rev-vdW-DF2 run on dissociation step *Mo(OH)Cl₄ → *MoCl₄ + *OH on the (110) facet of Mo finished: r(Mo···O) of the scissile bond in the transition structure = 2.57 angstrom, magnitude of the imaginary vibrational wavenumber at the saddle point, slab kept rigid = 245 cm⁻¹, q_ads(TS), net Bader charge = -1.95 e, ΔZPE‡ (forward) = -0.04 eV